Simulation summary

[r²SCAN] Ba4 In2 N1 [I4₁/amd]: electrons per atom (filled shells, Ba 5p) = 6.0, band centre from the Fermi level (filled shells, Ba 5p) = -13.81 eV, electrons per atom (filled shells, In 5s) = 1.6, band centre from the Fermi level (filled shells, In 5s) = -4.80 eV, electrons per atom (filled shells, In 5p) = 2.8, band centre from the Fermi level (filled shells, In 5p) = -0.76 eV
[r²SCAN] rock-salt NbC [Fm-3m]: electrons per atom (filled shells, Nb 4d) = 3.9, electrons per atom (filled shells, C 2p) = 3.3, band centre from the Fermi level (filled shells, C 2p) = -4.54 eV
[r²SCAN] In1 Pt2 Si2 [C2/m]: electrons per atom (filled shells, Si 3p) = 2.7, band centre from the Fermi level (filled shells, Si 3p) = -4.90 eV
[r²SCAN+rVV10] Ca4 Ga1 N1 [Cmcm]: electrons per atom (filled shells, Ga 4s) = 1.6, band centre from the Fermi level (filled shells, Ga 4s) = -5.55 eV, electrons per atom (filled shells, Ga 4p) = 3.6, band centre from the Fermi level (filled shells, Ga 4p) = -0.83 eV, electrons per atom (filled shells, N 2p) = 4.9, band centre from the Fermi level (filled shells, N 2p) = -2.37 eV
[r²SCAN] Ni9AlSb2 [P4/mmm]: electrons per atom (filled shells, Ni 3d) = 8.9, band centre from the Fermi level (filled shells, Ni 3d) = -2.03 eV, electrons per atom (filled shells, Al 3p) = 2.4, band centre from the Fermi level (filled shells, Al 3p) = -4.31 eV, electrons per atom (filled shells, Sb 5s) = 1.6, band centre from the Fermi level (filled shells, Sb 5s) = -11.08 eV
[r²SCAN] Ba3 Ir4 Si16 [I4/mmm]: electrons per atom (filled shells, Ba 5p) = 5.9, band centre from the Fermi level (filled shells, Ba 5p) = -13.14 eV, electrons per atom (filled shells, Ir 5d) = 8.2, band centre from the Fermi level (filled shells, Ir 5d) = -3.57 eV, electrons per atom (filled shells, Si 3p) = 2.8, band centre from the Fermi level (filled shells, Si 3p) = -3.77 eV
[r²SCAN] Ag1 Ge4 Ir1 La2 [Amm2]: electrons per atom (filled shells, Ag 4d) = 9.7, band centre from the Fermi level (filled shells, Ag 4d) = -5.64 eV, electrons per atom (filled shells, Ge 4s) = 1.4, band centre from the Fermi level (filled shells, Ge 4s) = -8.74 eV, electrons per atom (filled shells, Ge 4p) = 2.8, band centre from the Fermi level (filled shells, Ge 4p) = -3.08 eV
[r²SCAN] Al2 La2 Zn15 [R3̄m]: electrons per atom (filled shells, Al 3p) = 3.2, band centre from the Fermi level (filled shells, Al 3p) = -3.98 eV
[r²SCAN] C2 Ge1 P1 V4 [P6̄m2]: electrons per atom (filled shells, V 3d) = 3.9, band centre from the Fermi level (filled shells, V 3d) = -2.99 eV, electrons per atom (filled shells, Ge 4s) = 1.5, band centre from the Fermi level (filled shells, Ge 4s) = -9.15 eV, electrons per atom (filled shells, Ge 4p) = 2.8, band centre from the Fermi level (filled shells, Ge 4p) = -3.82 eV
[r²SCAN] Cu3 Pt1 Y3 [Imm2]: electrons per atom (filled shells, Y 4d) = 2.1, band centre from the Fermi level (filled shells, Y 4d) = -2.22 eV, electrons per atom (filled shells, Pt 5d) = 9.1, band centre from the Fermi level (filled shells, Pt 5d) = -3.68 eV, electrons per atom (filled shells, Cu 3d) = 9.7, band centre from the Fermi level (filled shells, Cu 3d) = -3.21 eV
[r²SCAN] Cs1 F3 Na1 Rb1 [P2₁/m]: electrons per atom (filled shells, Cs 5p) = 5.9, band centre from the valence band top (filled shells, Cs 5p) = -5.23 eV, electrons per atom (filled shells, Rb 4p) = 6.0, band centre from the valence band top (filled shells, Rb 4p) = -7.49 eV, electrons per atom (filled shells, F 2p) = 5.8, band centre from the valence band top (filled shells, F 2p) = -0.50 eV
[r²SCAN] Ga1 Nb5 Sn2 [I4/mcm]: electrons per atom (filled shells, Nb 4d) = 4.3, band centre from the Fermi level (filled shells, Nb 4d) = -2.04 eV, electrons per atom (filled shells, Ga 4s) = 1.0, band centre from the Fermi level (filled shells, Ga 4s) = -7.24 eV, electrons per atom (filled shells, Ga 4p) = 2.3, band centre from the Fermi level (filled shells, Ga 4p) = -3.14 eV
[r²SCAN+U] Np1 O5 U1 [C2/c]: electrons per atom (filled shells, Np 5f) = 3.6, band centre from the valence band top (filled shells, Np 5f) = -1.94 eV, electrons per atom (filled shells, O 2p) = 4.5, band centre from the valence band top (filled shells, O 2p) = -3.43 eV
[r²SCAN+rVV10] magnesium bromide chloride [C2/m]: electrons per atom (filled shells, Br 4p) = 5.7, band centre from the valence band top (filled shells, Br 4p) = -1.27 eV, electrons per atom (filled shells, Cl 3p) = 5.7, band centre from the valence band top (filled shells, Cl 3p) = -2.12 eV
[r²SCAN] F6 H1 Ti1 Tl1 [P1]: electrons per atom (filled shells, H 1s) = 0.3, band centre from the valence band top (filled shells, H 1s) = -7.09 eV, electrons per atom (filled shells, F 2p) = 5.5, band centre from the valence band top (filled shells, F 2p) = -2.92 eV
[r²SCAN] Cd1 Ir1 La1 [Cmcm]: electrons per atom (filled shells, Cd 4d) = 10, band centre from the Fermi level (filled shells, Cd 4d) = -9.06 eV
[r²SCAN] Co1 La5 Zn2 [Pbam]: electrons per atom (filled shells, La 5d) = 2.5, band centre from the Fermi level (filled shells, La 5d) = -1.27 eV, electrons per atom (filled shells, La 4f) = 0.2, band centre from the Fermi level (filled shells, La 4f) = -1.08 eV, electrons per atom (filled shells, Co 3d) = 7.9, band centre from the Fermi level (filled shells, Co 3d) = -1.79 eV
[r²SCAN+rVV10] Te4 V2 Zn1 [I4₁/amd]: electrons per atom (filled shells, Te 5p) = 4.7, band centre from the Fermi level (filled shells, Te 5p) = -2.83 eV
[r²SCAN] F6 Pd1 Sr2 [Cmce]: electrons per atom (filled shells, Pd 4d) = 8.4, band centre from the valence band top (filled shells, Pd 4d) = -1.21 eV, electrons per atom (filled shells, F 2p) = 5.7, band centre from the valence band top (filled shells, F 2p) = -3.94 eV
[r²SCAN] C5 Ca2 Ni3 Sr2 [C2/m]: electrons per atom (filled shells, Ni 3d) = 8.8, band centre from the Fermi level (filled shells, Ni 3d) = -2.12 eV, electrons per atom (filled shells, C 2p) = 3.5, band centre from the Fermi level (filled shells, C 2p) = -4.86 eV
[r²SCAN] Al1 Pd6 Sc1 [P4/mmm]: electrons per atom (filled shells, Sc 3d) = 1.7, band centre from the Fermi level (filled shells, Sc 3d) = -2.42 eV, electrons per atom (filled shells, Pd 4d) = 9.3, band centre from the Fermi level (filled shells, Pd 4d) = -2.75 eV, electrons per atom (filled shells, Al 3p) = 1.9, band centre from the Fermi level (filled shells, Al 3p) = -3.92 eV
[r²SCAN] Au1 Ga2 Pt1 Y1 [P4/nmm]: electrons per atom (filled shells, Y 4d) = 1.9, band centre from the Fermi level (filled shells, Y 4d) = -2.49 eV, electrons per atom (filled shells, Pt 5d) = 8.9, band centre from the Fermi level (filled shells, Pt 5d) = -3.79 eV, electrons per atom (filled shells, Au 5d) = 9.6, band centre from the Fermi level (filled shells, Au 5d) = -5.09 eV
[r²SCAN+U] Cs2LiCeCl6 [Fm-3m]: electrons per atom (filled shells, Cs 5p) = 6.0, band centre from the valence band top (filled shells, Cs 5p) = -7.98 eV, electrons per atom (filled shells, Ce 5d) = 1.6, electrons per atom (filled shells, Ce 4f) = 1.2, band centre from the valence band top (filled shells, Ce 4f) = -0.26 eV, electrons per atom (filled shells, Cl 3p) = 5.6
[r²SCAN] Co1 Ge1 Nb1 [Pnma]: electrons per atom (filled shells, Ge 4p) = 3.0, band centre from the Fermi level (filled shells, Ge 4p) = -4.04 eV
[r²SCAN] Au1 Ga2 Ir1 La1 [P4/nmm]: electrons per atom (filled shells, La 5d) = 2.0, band centre from the Fermi level (filled shells, La 5d) = -2.69 eV, electrons per atom (filled shells, La 4f) = 0.2, band centre from the Fermi level (filled shells, La 4f) = -1.79 eV, electrons per atom (filled shells, Ir 5d) = 8.1, band centre from the Fermi level (filled shells, Ir 5d) = -2.56 eV
[r²SCAN+rVV10] Ag1 Cl5 Cs1 Zn1 [C2/c]: electrons per atom (filled shells, Cs 5p) = 6.0, band centre from the valence band top (filled shells, Cs 5p) = -6.29 eV, electrons per atom (filled shells, Ag 4d) = 9.5, band centre from the valence band top (filled shells, Ag 4d) = -3.27 eV, electrons per atom (filled shells, Zn 3d) = 10, band centre from the valence band top (filled shells, Zn 3d) = -5.39 eV
[r²SCAN+rVV10] WMo2Te2Se4 [P3m1]: electrons per atom (filled shells, W 5d) = 5.3, band centre from the valence band top (filled shells, W 5d) = -2.42 eV, electrons per atom (filled shells, Mo 4d) = 5.2, band centre from the valence band top (filled shells, Mo 4d) = -3.30 eV, electrons per atom (filled shells, Te 5s) = 1.8, band centre from the valence band top (filled shells, Te 5s) = -11.37 eV
[r²SCAN] Ni12 Sn3 Zn1 [P4/mmm]: electrons per atom (filled shells, Sn 5p) = 3.0, band centre from the Fermi level (filled shells, Sn 5p) = -4.54 eV
[r²SCAN+rVV10] In1 Se3 Y6 [P2₁/m]: electrons per atom (filled shells, Se 4p) = 4.5, band centre from the Fermi level (filled shells, Se 4p) = -4.86 eV
[r²SCAN] Ru5 Si2 Ta1 Zr2 [P4/mbm]: electrons per atom (filled shells, Si 3p) = 2.7, band centre from the Fermi level (filled shells, Si 3p) = -4.92 eV
[r²SCAN] Pd5InAs [P4/mmm]: electrons per atom (filled shells, As 4s) = 1.6, band centre from the Fermi level (filled shells, As 4s) = -12.47 eV, electrons per atom (filled shells, As 4p) = 3.5, band centre from the Fermi level (filled shells, As 4p) = -4.95 eV
[r²SCAN] Ge5 La8 Sb1 [I4̄]: electrons per atom (filled shells, La 5d) = 2.0, electrons per atom (filled shells, La 4f) = 0.1, band centre from the Fermi level (filled shells, La 4f) = -1.41 eV, electrons per atom (filled shells, Ge 4s) = 1.4, band centre from the Fermi level (filled shells, Ge 4s) = -7.81 eV, electrons per atom (filled shells, Ge 4p) = 3.0